Calculated properties

Compound, Case, Method, Remark, Result
an intermediate of the gas-phase reaction HfCpCl3 + HOSiH2OSiH2OH → Hf(OSiH2OSiH2OH)Cl3 + CpH, "singlet, whose only reacting bonds are the old Hf-C and the old H-O and the new Hf-O and the new H-C; path: direct proton transfer from the second OH; second reactant: a molecular model of a pair of neighbouring silanols; surface modeled: silica", ωB97X-D3(BJ), -, S − S(separated reactants) at 298 K and 1 bar -203.1 J/(mol K); d(Hf–O) of the additional bond between the reactants 1.96 Å; Hf-O Mayer bond order (extra bond between the reactants) 0.98; sum of Hirshfeld atomic charges Σq over the fragment from reactant 1 0.03 e
precursor complex in the gas-phase ligand metathesis of TaF₅ with SiH₂I₂ giving TaF₄I and SiH₂FI, 2S+1 = 1, ωB97X-D3(BJ), -, S − S(separated reactants) at 298 K and 1 bar -154.0 J/(mol K); sum of Hirshfeld atomic charges Σq over the fragment from reactant 1 -0.24 e
reactant complex of the gas-phase ligand exchange Cu(Me-amd) + SiH3N(CH3)2 → Cu(N(CH3)2) + SiH3N(C(CH3)(NCH3))(CH3), "singlet; Me-amd: N,N'-dimethylacetamidinate", ωB97X-D3(BJ), -, S − S(separated reactants) at 298 K and 1 bar -193.6 J/(mol K); sum of Hirshfeld atomic charges Σq over the fragment from reactant 1 -0.12 e
entrance complex for the Rh(CO)₄ + H₂O abstraction channel of the gas-phase RhH(CO)₄ + OH reaction, S = 1/2, ωB97X-D3(BJ), -, S − S(separated reactants) at 298 K and 1 bar -107.2 J/(mol K); d(Rh–O) of the additional bond between the reactants 2.40 Å; Rh-O Mayer bond order (extra bond between the reactants) 0.47; sum of Hirshfeld atomic charges Σq over the fragment from reactant 1 0.31 e; integrated spin density on the atoms of reactant 1 0.56
reactant-complex minimum on the gas-phase potential energy surface for the oxidative addition PtCl₂(CO)₂ + CH₃OH → PtH(CH₃O)Cl₂(CO)₂, 2S+1 = 1, ωB97X-D3(BJ), -, S − S(separated reactants) at 298 K and 1 bar -132.9 J/(mol K); sum of Hirshfeld atomic charges Σq over the fragment from reactant 1 0.02 e
gas-phase RhCl₃ + BH₃ ligand-exchange product complex before dissociation into RhHCl₂ and BH₂Cl, 2S+1 = 1, ωB97X-D3(BJ), a ground state's spin is unsure, S − S(separated reactants) at 298 K and 1 bar -153.0 J/(mol K)
prereaction adduct in the vapor-phase silylation AlF₃ + SiH₄ → Al(SiH₃)F₂ + HF, 2S+1 = 1, ωB97X-D3(BJ), -, S − S(separated reactants) at 298 K and 1 bar -106.8 J/(mol K); d(Al–H) of the additional bond between the reactants 1.88 Å; Al-H Mayer bond order (extra bond between the reactants) 0.24; sum of Hirshfeld atomic charges Σq over the fragment from reactant 1 -0.22 e
reactant complex of the gas-phase abstraction TiCpCl3 + SiH3 → TiCpCl2 + SiH3Cl, S = 1/2, ωB97X-D3(BJ), -, S − S(separated reactants) at 298 K and 1 bar -130.3 J/(mol K); sum of Hirshfeld atomic charges Σq over the fragment from reactant 1 0.05 e; integrated spin density on the atoms of reactant 1 0.06
reactant complex of the gas-phase protolysis Ir(acac)(CO)2 + CH3OH → Ir(CH3O)(CO)2 + Hacac, "singlet; Hacac: acetylacetone (enol), acac: acetylacetonate", ωB97X-D3(BJ), -, S − S(separated reactants) at 298 K and 1 bar -145.2 J/(mol K); sum of Hirshfeld atomic charges Σq over the fragment from reactant 1 -0.13 e
pre-reactive complex in the gas-phase insertion reaction of MoOCl₄ with SiF₂ to give MoO(SiClF₂)Cl₃, 2S+1 = 1, ωB97X-D3(BJ), -, S − S(separated reactants) at 298 K and 1 bar -152.5 J/(mol K); d(Mo–F) of the additional bond between the reactants 2.40 Å; Mo-F Mayer bond order (extra bond between the reactants) 0.19; sum of Hirshfeld atomic charges Σq over the fragment from reactant 1 0.11 e
the reactant complex of the gas-phase insertion PtCl2(CO)2 + SiCl2 → Pt(SiCl3)Cl(CO)2, singlet, ωB97X-D3(BJ), -, S − S(separated reactants) at 298 K and 1 bar -159.0 J/(mol K); sum of Hirshfeld atomic charges Σq over the fragment from reactant 1 0.24 e
precursor complex in the gas-phase ligand metathesis of RuF₅ with AlCl₃ giving RuClF₄ and AlCl₂F, quartet electronic state, ωB97X-D3(BJ), spin-contaminated, S − S(separated reactants) at 298 K and 1 bar -149.1 J/(mol K); d(F–Al) of the additional bond between the reactants 1.88 Å; F-Al Mayer bond order (extra bond between the reactants) 0.51; sum of Hirshfeld atomic charges Σq over the fragment from reactant 1 -0.12 e; integrated spin density on the atoms of reactant 1 3.98
product complex for CH₃CH₂SH + Si(O)(OSiH₃)₃ → CH₂CH₂SH + Si(OH)(OSiH₃)₃ in the gas phase, "doublet; second reactant: a molecular model of a non-bridging oxygen, which is an Si-O radical; surface modeled: silica", ωB97X-D3(BJ), -, S − S(separated reactants) at 298 K and 1 bar -186.0 J/(mol K); sum of Hirshfeld atomic charges Σq over the fragment from reactant 1 0.26 e; integrated spin density on the atoms of reactant 1 0.99
reactant complex of the gas-phase reaction HfCpCl3 + Si(NH2)(OSiH3)3 → Hf(NH2)Cl3 + Si(OSiH3)3(cyclo[CHCHCHCHCH]), singlet; second reactant: a molecular model of an amino group on oxide; surface modeled: silicon oxynitride, ωB97X-D3(BJ), -, S − S(separated reactants) at 298 K and 1 bar -241.6 J/(mol K); sum of Hirshfeld atomic charges Σq over the fragment from reactant 1 -0.11 e
intermediate of the gas-phase oxidative addition Ru(acac)2(CO) + H2 → RuH2(acac)2(CO), "singlet, with both the old and the new bonds; acac: acetylacetonate", ωB97X-D3(BJ), -, S − S(separated reactants) at 298 K and 1 bar -110.9 J/(mol K); sum of Hirshfeld atomic charges Σq over the fragment from reactant 1 -0.07 e
the reactant complex of the gas-phase ligand exchange Ni(tmeda)Cl2 + AlH(CH3)2 → NiH(tmeda)Cl + Al(CH3)2Cl, triplet; tmeda: tetramethylethylenediamine, ωB97X-D3(BJ), -, S − S(separated reactants) at 298 K and 1 bar -182.0 J/(mol K); sum of Hirshfeld atomic charges Σq over the fragment from reactant 1 0.32 e; integrated spin density on the atoms of reactant 1 2.00
gas-phase HfF₄ + TiCl₄ ligand-exchange product complex before dissociation into HfClF₃ and TiCl₃F, 2S+1 = 1, ωB97X-D3(BJ), -, S − S(separated reactants) at 298 K and 1 bar -141.6 J/(mol K); d(F–Ti) of the additional bond between the reactants 2.12 Å; F-Ti Mayer bond order (extra bond between the reactants) 0.32; sum of Hirshfeld atomic charges Σq over the fragment from reactant 1 -0.01 e
reactant complex of the gas-phase reaction Mo(MeCp)(CO)(NO) + Si(NH2)4 → MoH(NHSi(NH2)3)(MeCp)(CO)(NO), singlet; second reactant: a molecular model of an amino group; surface modeled: silicon nitride, ωB97X-D3(BJ), -, S − S(separated reactants) at 298 K and 1 bar -184.5 J/(mol K); sum of Hirshfeld atomic charges Σq over the fragment from reactant 1 -0.17 e
intermediate in the insertion TiBr₄(g) + SiF₂(g) → Ti(SiBrF₂)Br₃(g), "in the singlet state, with the new bonds and those yet to be cleaved", ωB97X-D3(BJ), -, S − S(separated reactants) at 298 K and 1 bar -152.0 J/(mol K); sum of Hirshfeld atomic charges Σq over the fragment from reactant 1 -0.03 e
the reactant complex of the gas-phase reaction Hf(CH3O)(MeCp)2(CH3) + Si(OH)(NH2)3 → Hf(OSi(NH2)3)(CH3O)(MeCp)2 + CH4, singlet; second reactant: a molecular model of a silanol on nitride; surface modeled: silicon nitride, ωB97X-D3(BJ), -, S − S(separated reactants) at 298 K and 1 bar -198.4 J/(mol K); sum of Hirshfeld atomic charges Σq over the fragment from reactant 1 0.07 e
intermediate species in the vapor-phase ligand exchange of MoOCl₃ with AlH(CH₃)₂ producing MoH(O)Cl₂ and Al(CH₃)₂Cl, "doublet, with both the old and the new bonds", ωB97X-D3(BJ), -, S − S(separated reactants) at 298 K and 1 bar -186.4 J/(mol K); d(Mo–Al) of the additional bond between the reactants 2.97 Å; Mo-Al Mayer bond order (extra bond between the reactants) 0.23; sum of Hirshfeld atomic charges Σq over the fragment from reactant 1 -0.05 e; integrated spin density on the atoms of reactant 1 0.98
the reactant complex of the gas-phase ligand exchange Pt(CH3)2(cod) + BH3 → PtH(CH3)(cod) + BH2CH3, "singlet; cod: 1,5-cyclooctadiene", ωB97X-D3(BJ), -, S − S(separated reactants) at 298 K and 1 bar -138.7 J/(mol K); d(Pt–B) of the additional bond between the reactants 2.53 Å; Pt-B Mayer bond order (extra bond between the reactants) 0.33; sum of Hirshfeld atomic charges Σq over the fragment from reactant 1 0.27 e
reactant complex of the gas-phase oxygen transfer MoCp2 + N2O → MoOCp2 + N2, total spin 1, ωB97X-D3(BJ), -, S − S(separated reactants) at 298 K and 1 bar -124.6 J/(mol K); sum of Hirshfeld atomic charges Σq over the fragment from reactant 1 -0.02 e; integrated spin density on the atoms of reactant 1 1.99
product complex of the gas-phase silylation TiCpCl3 + SiH4 → Ti(SiH3)Cl3 + CpH, 2S+1 = 1, ωB97X-D3(BJ), -, S − S(separated reactants) at 298 K and 1 bar -119.4 J/(mol K); sum of Hirshfeld atomic charges Σq over the fragment from reactant 1 -0.02 e